DFT results

Q: What does r2SCAN meta-GGA give for Sr4CaMg2 in R-3m?
A: The unscreened free-carrier plasma energy ħω_p is 2.68 eV, the minimum unscreened plasma energy over polarizations is 2.40 eV, the energy of the lowest-lying plasmon is 8.52 eV, the −Re(ε)/Im(ε) at a wavelength of 633 nm is 1.4, the solar absorptance at zero transmittance is 31 % and the visible light transmission (VLT) through a 10 nm film is 57 %.

Q: What does r2SCAN meta-GGA give for Sn4Cu3PtSr2 in #115?
A: The unscreened free-carrier plasma energy ħω_p is 5.25 eV, the minimum unscreened plasma energy over polarizations is 3.11 eV, the energy of the lowest-lying plasmon is 12.31 eV, the −Re(ε)/Im(ε) at a wavelength of 633 nm is 0.81, the solar absorptance at zero transmittance is 36 % and the visible light transmission (VLT) through a 10 nm film is 42 %.

Task: estimate the r2SCAN meta-GGA result for InGa2 in Cmmm.
Answer: unscreened free-carrier plasma energy ħω_p 9.63 eV, minimum unscreened plasma energy over polarizations 8.96 eV, energy of the lowest-lying plasmon 12.51 eV, −Re(ε)/Im(ε) at a wavelength of 633 nm 2.5, solar absorptance at zero transmittance 9 % and visible light transmission (VLT) through a 10 nm film 10 %

Q: What does r2SCAN meta-GGA give for Zr8C5N3 in #166?
A: The unscreened free-carrier plasma energy ħω_p is 5.66 eV, the minimum unscreened plasma energy over polarizations is 5.60 eV, the energy of the lowest-lying plasmon is 15.47 eV, the solar absorptance at zero transmittance is 50 %, the visible light transmission (VLT) through a 10 nm film is 59 % and the width of the hyperbolic frequency range is 0.00 eV.

Q: What does r2SCAN meta-GGA give for Mo2NbTa in #225?
A: The unscreened free-carrier plasma energy ħω_p is 8.08 eV, the energy of the lowest-lying plasmon is 11.04 eV, the −Re(ε)/Im(ε) at a wavelength of 633 nm is 0.18, the solar absorptance at zero transmittance is 33 %, the visible light transmission (VLT) through a 10 nm film is 23 % and the mean ε2 over 800–2500 nm (interband only, no Drude term) is 30.

Q: What does r2SCAN meta-GGA give for ScIr7 in Fm-3m?
A: The unscreened free-carrier plasma energy ħω_p is 7.38 eV, the energy of the lowest-lying plasmon is 13.62 eV, the −Re(ε)/Im(ε) at a wavelength of 633 nm is 0.53, the solar absorptance at zero transmittance is 24 %, the visible light transmission (VLT) through a 10 nm film is 13 % and the mean ε2 over 800–2500 nm (interband only, no Drude term) is 74.

Q: What does r2SCAN meta-GGA give for AuPt2Ti2 in #127?
A: The unscreened free-carrier plasma energy ħω_p is 3.66 eV, the minimum unscreened plasma energy over polarizations is 3.45 eV, the energy of the lowest-lying plasmon is 11.55 eV, the solar absorptance at zero transmittance is 43 %, the visible light transmission (VLT) through a 10 nm film is 22 % and the width of the hyperbolic frequency range is 0.00 eV.

Task: estimate the r2SCAN meta-GGA result for RhInBa2O6 in #225.
Answer: unscreened free-carrier plasma energy ħω_p 1.06 eV, energy of the lowest-lying plasmon 0.71 eV, width of the transparency window above the plasmon 0.39 eV, solar absorptance at zero transmittance 78 %, visible light transmission (VLT) through a 10 nm film 69 % and mean ε2 over 800–2500 nm (interband only, no Drude term) 1.7